First-principles data

Ti2Ag2ZnF14 (C2/m) by mBEEF => calculated smallest direct gap 0.828 eV